Computed values

[PBEsol] rhombohedral AlGaIn2Se6 (R3, rhombohedral): volume = 23.1 Å³/atom
[PBEsol] SnGeTe2 (Cm): volume = 28.4 Å³/atom
[PBEsol] 1H-AlCaSi (P-6m2, hexagonal): volume = 21.8 Å³/atom
[PBE+D3(BJ)] HfMoS4 (Cm): volume = 19.0 Å³/atom